Task: estimate the r2SCAN+rVV10 result for HCl-modified AlN(0001) (6.0 HCl adsorbed per nm², top Al initially 75% OH-capped and 25% H₂O-capped) (1.00 nm² slab cell) (remark: a rebuilt layer, which a real surface needn't reach; the polar slab has an unscreened field; the starting surface has a lower form).
Answer: initial mean Bader charge on lifted surface Al with 2 bonds to added Cl 2.52 e and mean Bader charge on the modified surface, lifted Al bonded to 2 added Cl 2.54 e

Q: What does r2SCAN+rVV10 give for initially bare Ge(100), with buckled dimers (p(2×2)), after adsorbing 9.4 S per nm² (1.28 nm² cell) (remark: a rebuilt layer, which a real surface needn't reach)?
A: The mean Bader charge before modification of surface Ge bonded to 1 S of the added atoms is -0.06 e, the mean Bader charge of surface Ge bonded to 1 added S, after modification is 0.33 e, the mean Ge–Ge back-bond length before modification, for back bonds that stay intact, surface Ge bonded to 1 of the added S is 2.495 Å and the mean d(Ge–Ge) of intact back bonds, post-modification, surface Ge with 1 added S is 2.465 Å.

Task: estimate the r2SCAN+rVV10 result for GaN(10-10), with one F on each top Ga and one H on each top N, after replacing 1.0 N per nm² by 3 F each (0.99 nm² cell) (remark: a rebuilt layer, which a real surface needn't reach).
Answer: mean Bader charge before modification of surface Ga bonded to 1 F of the added atoms 1.69 e, mean Bader charge of surface Ga bonded to 1 added F, after modification 1.76 e, avg. Ga-N back bond length, surface before modification, intact bonds, surface Ga with 1 added F 1.940 Å and average backbond length to N after the modification for surface Ga bound to 1 of the added F (intact backbonds only) 1.903 Å

Q: What does r2SCAN+rVV10 give for Ta(110) + 19.6 Cl/nm² (adsorbed on the bare surface) (0.92 nm² slab cell) (remark: a rebuilt layer, which a real surface needn't reach)?
A: The initial mean Bader charge on lifted surface Ta with 6 bonds to added Cl is -0.12 e and the mean Bader charge on the modified surface, lifted Ta bonded to 6 added Cl is 2.51 e.

Q: What does r2SCAN+rVV10 give for diamond(100)-(2×1), with one H on each dimer atom, after replacing 15.8 H per nm² by Br (1.01 nm² slab cell) (remark: a rebuilt layer, which a real surface needn't reach)?
A: The mean Bader charge before modification of surface C bonded to 1 Br of the added atoms is 0.01 e, the mean Bader charge of surface C bonded to 1 added Br, after modification is -0.03 e, the mean C–C back-bond length before modification, for back bonds that stay intact, surface C bonded to 1 of the added Br is 1.561 Å and the mean d(C–C) of intact back bonds, post-modification, surface C with 1 added Br is 1.503 Å.

Q: What does r2SCAN+rVV10 give for the (0001) surface of hexagonal La₂O₃, initially bare, after adsorbing 11.6 HF per square nanometre (1.20 nm² slab cell) (remark: a rebuilt layer, which a real surface needn't reach)?
A: The mean Bader charge before modification of surface O bonded to 1 H of the added atoms is -1.39 e, the mean Bader charge of surface O bonded to 1 added H, after modification is -1.33 e, the avg. O-La back bond length, surface before modification, intact bonds, surface O with 1 added H is 2.440 Å and the average backbond length to La after the modification for surface O bound to 1 of the added H (intact backbonds only) is 2.547 Å.

Q: What does r2SCAN+rVV10 give for initially bare Si0.5Ge0.5(100), with buckled dimers (p(2×2)), after adsorbing 8.2 H per nm² (1.23 nm² cell) (remark: a rebuilt layer, which a real surface needn't reach; one random arrangement of the alloy)?
A: The mean Bader charge before modification of surface Si bonded to 1 H of the added atoms is 0.08 e, the mean Bader charge of surface Si bonded to 1 added H, after modification is 0.89 e, the average bond length d_avg of unbroken back bonds to Ge and Si (pre-modification, surface Si that bonds to 1 added H) is 2.387 Å and the bond distance averaged over the intact back bonds from surface Si carrying 1 added H to its Ge and Si neighbors, after modification is 2.404 Å.

Q: What does r2SCAN+rVV10 give for a rearranged form of fluorinated α-Al2O3(1-102), with terminal F and bridging F, after adsorbing 4.9 HF per nm² (1.22 nm² cell) (remark: a rebuilt layer, which a real surface needn't reach)?
A: The mean Bader charge before modification of surface Al bonded to 1 F of the added atoms is 2.59 e, the mean Bader charge of surface Al bonded to 1 added F, after modification is 2.62 e, the mean bond distance ⟨r⟩ before surface treatment for the surviving backbonds to F and O of a surface Al atom to which the treatment attaches 1 new F is 1.818 Å and the mean bond length of the unbroken Al–F and Al–O backbonds after surface modification (surface Al bound to 1 of the added F atoms) is 1.897 Å.

Q: What does r2SCAN+rVV10 give for the clean GaAs(110) surface after uptake of 11.8 Br atoms/nm² (1.35 nm² slab cell) (remark: a rebuilt layer, which a real surface needn't reach)?
A: The initial mean Bader charge on lifted surface Ga with 2 bonds to added Br is 0.68 e and the mean Bader charge on the modified surface, lifted Ga bonded to 2 added Br is 1.06 e.

Task: estimate the r2SCAN+rVV10 result for monolayer MoS₂ with 2.9 S atoms per nm² each replaced by 2 O (1.40 nm² slab cell) (remark: a rebuilt layer, which a real surface needn't reach; this coverage is unstable against its neighbours, or a lower structure was missed).
Answer: initial mean Bader charge on lifted surface Mo with 5 bonds to added O 1.33 e and mean Bader charge on the modified surface, lifted Mo bonded to 5 added O 2.48 e

Q: What does r2SCAN+rVV10 give for Rh(111) + 1.3 N/nm² (adsorbed on the bare surface) (0.75 nm² slab cell) (remark: its electronic state is in doubt; r2SCAN+rVV10's magnetism here may be an artefact)?
A: The mean Bader charge before modification of surface Rh bonded to 1 N of the added atoms is -0.05 e, the mean Bader charge of surface Rh bonded to 1 added N, after modification is 0.21 e, the mean Rh–Rh back-bond length before modification, for back bonds that stay intact, surface Rh bonded to 1 of the added N is 2.668 Å and the mean d(Rh–Rh) of intact back bonds, post-modification, surface Rh with 1 added N is 2.715 Å.

Q: What does r2SCAN+rVV10 give for partially F-substituted Si(100)-(2×1):Br (one Br per dimer atom, 6.8 Br nm⁻² exchanged for F) (1.18 nm² slab cell)?
A: The mean Bader charge before modification of surface Si bonded to 1 F of the added atoms is 0.64 e, the mean Bader charge of surface Si bonded to 1 added F, after modification is 0.89 e, the mean Si–Si back-bond length before modification, for back bonds that stay intact, surface Si bonded to 1 of the added F is 2.375 Å and the mean d(Si–Si) of intact back bonds, post-modification, surface Si with 1 added F is 2.377 Å.

Q: What does r2SCAN+rVV10 give for tetragonal SrTiO₃(001) with a TiO₂ top layer, initially bare, after 5.0 HBr per nm² are adsorbed (1.21 nm² slab cell) (remark: a rebuilt layer, which a real surface needn't reach)?
A: The mean Bader charge before modification of surface O bonded to 1 H of the added atoms is -1.25 e, the mean Bader charge of surface O bonded to 1 added H, after modification is -1.32 e, the mean length of the intact back bonds to Sr, Ti before the modification (surface O bonded to 1 H of the added atoms) is 2.262 Å and the mean length of the intact back bonds to Sr, Ti after the modification (surface O bonded to 1 H of the added atoms) is 2.400 Å.

Q: What does r2SCAN+rVV10 give for initially bare β-Si3N4(10-10), after replacing 2.3 N per nm² by 3 Br each (1.32 nm² cell) (remark: a rebuilt layer, which a real surface needn't reach)?
A: The mean Bader charge before modification of surface Si bonded to 1 Br of the added atoms is 3.14 e, the mean Bader charge of surface Si bonded to 1 added Br, after modification is 3.10 e, the avg. Si-N back bond length, surface before modification, intact bonds, surface Si with 1 added Br is 1.723 Å and the average backbond length to N after the modification for surface Si bound to 1 of the added Br (intact backbonds only) is 1.719 Å.

Task: estimate the r2SCAN+rVV10 result for Ru(101̄0) + 2.2 H/nm² (adsorbed on the bare surface) (0.92 nm² slab cell) (remark: its electronic state is in doubt; r2SCAN+rVV10's magnetism here may be an artefact).
Answer: mean Bader charge before modification of surface Ru bonded to 1 H of the added atoms -0.04 e, mean Bader charge of surface Ru bonded to 1 added H, after modification 0.06 e, mean Ru–Ru back-bond length before modification, for back bonds that stay intact, surface Ru bonded to 1 of the added H 2.627 Å and mean d(Ru–Ru) of intact back bonds, post-modification, surface Ru with 1 added H 2.638 Å

Task: estimate the r2SCAN+rVV10 result for an otherwise bare NiSi(010) slab (Pnma, with b the smallest lattice parameter) carrying 28.3 F adatoms per nm² (1.13 nm² slab cell) (remark: a rebuilt layer, which a real surface needn't reach; the starting surface has a lower form).
Answer: mean Bader charge before modification of surface Si bonded to 3 F of the added atoms 0.29 e, mean Bader charge of surface Si bonded to 3 added F, after modification 2.57 e, avg. Si-Ni back bond length, surface before modification, intact bonds, surface Si with 3 added F 2.392 Å and average backbond length to Ni after the modification for surface Si bound to 3 of the added F (intact backbonds only) 2.617 Å

Q: What does r2SCAN+rVV10 give for initially bare 4H-SiC(11-20), after adsorbing 14.9 HF per nm² (1.07 nm² cell) (remark: a rebuilt layer, which a real surface needn't reach)?
A: The mean Bader charge before modification of surface Si bonded to 1 F of the added atoms is 2.79 e, the mean Bader charge of surface Si bonded to 1 added F, after modification is 3.05 e, the avg. Si-C back bond length, surface before modification, intact bonds, surface Si with 1 added F is 1.827 Å and the average backbond length to C after the modification for surface Si bound to 1 of the added F (intact backbonds only) is 1.858 Å.